Simulation summary

With r2SCAN, we obtain for Ti3O3N2 (Cm) a Ti-projected mean phonon frequency of 294 cm-1, an O-projected mean phonon frequency of 431 cm-1 and a N-projected mean phonon frequency of 543 cm-1.
With r2SCAN, we obtain for X1-Tm2SiO5 (at T = 300 K) a median group speed of heat-carrying modes in the direction of poorest heat conduction of 1.3 km s⁻¹ and a median lifetime of phonons carrying heat along the worst-conducting direction of 9.9 ps.
Calculations on Li2VF6 (P42/mnm, #136) with r2SCAN+U yield a Li-projected mean phonon frequency of 332 cm-1, a V-projected mean phonon frequency of 367 cm-1 and a F-projected mean phonon frequency of 309 cm-1.
Calculations on HgGa2Se2 (R-3m, #166) with r2SCAN+rVV10 and r2SCAN yield a Fröhlich α (holes) of 0.467, an E_bind of the hole polaron of 14 meV, a hole-polaron mass m_pol of 0.37 m₀ and an average LO phonon energy of 29 meV.